Simulation summary

According to HSE, Ti2RhPtAg2Al2 (P-4m2) has a density of states N(E) averaged over approximately E_F ± 0.4 eV of 0.456 states/eV per atom. According to HSE, La2Ir2Pt4Zn (C2/m) has a density of states N(E) averaged over approximately E_F ± 0.4 eV of 0.498 states/eV per atom. According to HSE, Ta₄Co₇IrAl₄ (Amm2) (middle one of the dopant pairs) has a density of states N(E) averaged over approximately E_F ± 0.4 eV of 0.155 states/eV per atom, a spin polarization near the Fermi level of 85.01 %, a total spin magnetic moment of the cell of 16 μ_B and a maximum spin magnetic moment on a single atom of 1.536 μ_B. According to GGA-PBEsol, CaLaGeSn (C2) has a density of states N(E) averaged over approximately E_F ± 0.4 eV of 0.604 states/eV per atom.